According to DFT-PBEsol, a Cd atom occupying a Mg lattice site in rhombohedral ordered BaMg1.5Zn0.5 (space group R-3m) (1 of 12 replaced) has a substitution energy of -0.39 eV. According to r2SCAN+rVV10, a Ni atom occupying a Li lattice site (3-fold site) in orthorhombic Li2O (lithia) (space group Pnma) (1 of 32 replaced) has a substitution energy of 3.64 eV. At the MACE-MPA-0 (machine-learned potential) level, Cd substituting for Pd (next to 2 Mg, 4 Mn and 6 Pd) in MgMn2Pd5 (space group C2/m) (1 in 20) shows a substitution energy of 0.41 eV. At the vdW-DF2 level, Pt substituting for Pd in CaPd2NiGa4 (space group R-3m) (1 in 8) (remark: doubtful: it includes the strain energy of another functional's geometry) shows a substitution energy of -0.24 eV. According to MACE-MPA-0 (machine-learned potential), a Pd atom occupying a Pt lattice site in tetragonal NbMo5Pt2 (space group P-4m2) (1 of 8 replaced) has a substitution energy of 0.79 eV. According to MACE-MPA-0 (machine-learned potential), C substituting for O (5-fold site) in Cd2SnO4 (space group Pbam) (1 in 16) has a substitution energy of 7.21 eV. At the DFT-HSE06 level, a Sn atom occupying a Sb lattice site (site 2 of 3) in monoclinic Al6AsSb5 (space group C2) (1 of 20 replaced) (remark: doubtful: it includes the strain energy of another functional's geometry) shows a substitution energy of 1.66 eV. According to DFT-r2SCAN, Ga substituting for Al (8-fold site) in HfNi4Al3 (space group R-3m) (1 in 12) has a substitution energy of 0.66 eV. According to DFT-PBEsol, an Al atom occupying a Pb lattice site in tetragonal CaPb4S5 (space group I4/m) (1 of 12 replaced) has a substitution energy of 0.17 eV. At the vdW-DF2 level, an In atom occupying a Ga lattice site in hexagonal MgAu2Ga (space group P63/mmc) (1 of 8 replaced) (remark: doubtful: it includes the strain energy of another functional's geometry) shows a substitution energy of 0.20 eV. At the DFT (LDA) level, Cd substituting for Al in Ni7Al (space group Fm-3m) (1 in 4) (remark: doubtful: it includes the strain energy of another functional's geometry) shows a substitution energy of 2.52 eV. According to PET-OMat-S (machine-learned potential), a Te atom occupying a P lattice site (site 2 of 3) in monoclinic SrP2 (space group P21/c) (1 of 24 replaced) has a substitution energy of 0.57 eV.